Computed values

Hf2InC MAX phase (P63/mmc), -3% uniaxial strain along [1-100], other dimensions held
functional: vdW-DF2
density of states within about 0.2 eV of the Fermi energy: 0.256 states/eV per atom

Pt3OsY2Si4 (P-4m2), +1.2% isotropic strain within the (001) plane
functional: r2SCAN
density of states within about 0.2 eV of the Fermi energy: 0.282 states/eV per atom
strain energy E_s: 4.090 meV per atom
mean in-plane normal stress in the tension-positive convention: 3.201 GPa

Al5NiCu4 (P4/mmm)
functional: vdW-DF-C09
density of states within about 0.2 eV of the Fermi energy: 0.237 states/eV per atom

CuK2 (P6/mmm)
functional: rMS-RPBEl
density of states within about 0.2 eV of the Fermi energy: 0.426 states/eV per atom
average band velocity magnitude at E_F: 6.278 10⁵ m/s

NbW5Mo (Fmm2), +2% biaxial strain in the (010) plane
functional: HSE06
density of states within about 0.2 eV of the Fermi energy: 0.342 states/eV per atom

Mo2Ti3C2N3 (R3m), under 4 GPa
functional: rSCAN
density of states within about 0.2 eV of the Fermi energy: 0.420 states/eV per atom

Ca2Ni2O5 (P4/mmm), +3.6% biaxial strain in the (110) plane, other dimensions held
functional: PBEsol
density of states within about 0.2 eV of the Fermi energy: 0.629 states/eV per atom
strain energy E_s: 28.04 meV per atom
mean in-plane normal stress in the tension-positive convention: 10.55 GPa

FePSe (Immm)
functional: PBEsol
density of states within about 0.2 eV of the Fermi energy: 0.856 states/eV per atom
spin polarisation of the electronic states near the Fermi level: -15.47 %
highest spin moment of any atom: 0.639 μB

Co7Fe (P-6m2)
functional: SCAN+rVV10
density of states within about 0.2 eV of the Fermi energy: 0.876 states/eV per atom
spin polarisation of the electronic states near the Fermi level: -72.20 %
highest spin moment of any atom: 2.762 μB

Zr2Ta2NbCo (C2/m)
functional: PBEsol
remark: doubtful: the average over energy may be far from the value at the Fermi level itself, and can even change the other way
density of states within about 0.2 eV of the Fermi energy: 0.791 states/eV per atom

Ba3BiO (Pm-3m), +1% biaxial strain in the (111) plane
functional: r2SCAN
density of states within about 0.2 eV of the Fermi energy: 0.530 states/eV per atom
strain energy E_s: 1.295 meV per atom
mean in-plane normal stress in the tension-positive convention: 0.748 GPa

Ga3Fe2 (P-3m1)
functional: r2SCAN
density of states within about 0.2 eV of the Fermi energy: 0.288 states/eV per atom
spin polarisation of the electronic states near the Fermi level: -23.84 %
Voigt–Reuss–Hill shear modulus: 63.97 GPa
polycrystalline Young's modulus (Hill): 160.4 GPa
C11: 198.5 GPa
C12: 82.61 GPa

Ir3MoHf4 (I4/mmm)
functional: MS1
density of states within about 0.2 eV of the Fermi energy: 0.359 states/eV per atom

LaMg6Ca (P-6m2)
functional: HISS
density of states within about 0.2 eV of the Fermi energy: 0.691 states/eV per atom

IrSi2 (Fm-3m)
functional: r2SCAN
density of states within about 0.2 eV of the Fermi energy: 0.297 states/eV per atom
average band velocity magnitude at E_F: 9.081 10⁵ m/s
Voigt–Reuss–Hill shear modulus: 25.18 GPa
polycrystalline Young's modulus (Hill): 72.50 GPa
C11: 217.7 GPa
C12: 190.5 GPa

LaGe (P6_3/mmc), B4-type starting model
functional: PBEsol
density of states within about 0.2 eV of the Fermi energy: 1.589 states/eV per atom
ΔE relative to Cmcm: 669.3 meV per atom

CoRuBa2O6 (C2/m), cell parameters taken from Sr2RuCoO6
functional: r2SCAN
density of states within about 0.2 eV of the Fermi energy: 0.530 states/eV per atom
spin polarisation of the electronic states near the Fermi level: 11.75 %
highest spin moment of any atom: 2.979 μB

Ta5Al (C2/m)
functional: PBEsol
density of states within about 0.2 eV of the Fermi energy: 0.809 states/eV per atom

Pd3Mg3P4 (P-43m), cell parameters taken from Mg3Cu3P4
functional: PBEsol
remark: doubtful
density of states within about 0.2 eV of the Fermi energy: 0.413 states/eV per atom

V2Zr2SiGe (I4mm)
functional: GAM
density of states within about 0.2 eV of the Fermi energy: 0.549 states/eV per atom

Al3Ti2W (Amm2), +2.4% axial strain in the [001] direction
functional: LDA
density of states within about 0.2 eV of the Fermi energy: 0.730 states/eV per atom

W2NbB6 (R-3m)
functional: rMS-RPBEl
density of states within about 0.2 eV of the Fermi energy: 0.318 states/eV per atom

Sn4CoNi (I422)
functional: r2SCAN
density of states within about 0.2 eV of the Fermi energy: 0.435 states/eV per atom

Al4In2YGd (P4/mmm)
functional: HSE06
density of states within about 0.2 eV of the Fermi energy: 0.328 states/eV per atom
spin polarisation of the electronic states near the Fermi level: -5.54 %
Voigt–Reuss–Hill shear modulus: 53.24 GPa
polycrystalline Young's modulus (Hill): 127.6 GPa
C11: 140.3 GPa
C12: 35.56 GPa